Computed values

When Th2FeB10 (Pbam, #55) is calculated with r²SCAN, the reflectance (450 nm) is 38 %, the reflectance (550 nm) is 40 %, the reflectance (633 nm) is 38 % and the reflectance (650 nm) is 38 %.